Within GGA-PBEsol, Nb8Ti (I4/mmm, No. 139) (-1.2% isotropic strain within the (100) plane) is found to have a calculated VBM–CBM gap of 0.00 eV.
RuPtP (F-43m) (+0.5% biaxial strain in the (110) plane) was studied in rev-vdW-DF2, where its calculated VBM–CBM gap equals 0.00 eV.
C4HClN2S2 (P21/c, No. 14) (P = 1 GPa) was studied in HSEsol, where its calculated VBM–CBM gap equals 2.21 eV.
Within HSE06+D3(BJ), TiSn2NbSe8 (P3m1, No. 156) is found to have a calculated VBM–CBM gap of 0.00 eV.
Within HISS, LaGa2 (P6/mmm, No. 191) (uniaxially strained by +2% along [1-100]) is found to have a calculated VBM–CBM gap of 0.00 eV. Experiment gives unstrained LaGa2 (P6/mmm) a band gap of 0 eV (a metal, no gap).
ScGaF6 (R-3, No. 148) was studied in r²SCAN, where its calculated VBM–CBM gap equals 7.37 eV.
C3H5N3O8 (Cmc21, No. 36) (-0.5% isotropic strain within the (001) plane) was studied in DFT-LDA, where its calculated VBM–CBM gap equals 3.52 eV.
Rh3PO7 (R3m, No. 160) was studied in optB88-vdW, where its calculated VBM–CBM gap equals 0.00 eV.